We ran HSE06 with spin-orbit coupling on SnH6S2Cl6 in P213 and found that its HSE06+SOC band gap is 3.85 eV, its HSE06 spin-splitting energy ΔE at the VBM is 0.000 meV, its CBM spin splitting (HSE06) is 0.000 meV, its HSE06 k-linear spin-splitting coefficient at the CBM is 0.00 eV Å, its proportion of Rashba-type spin texture at the CB edge calculated with HSE06 is 0.00 % and its valley splitting at the valence band maximum (HSE06) is 0.000 meV.

We ran HSE06 with spin-orbit coupling on ZnTe in F-43m and found that its HSE06+SOC band gap is 1.92 eV, its energy separation between the VBM and the split-off band in HSE06 is 0.980 eV, its HSE06 spin-splitting energy ΔE at the VBM is 0.000 meV, its CBM spin splitting (HSE06) is 0.000 meV, its HSE06 k-linear spin-splitting coefficient at the CBM is 0.00 eV Å and its proportion of Rashba-type spin texture at the CB edge calculated with HSE06 is 0.00 %. Experiment gives it a band gap of 2.26 eV (cubic, 300 K).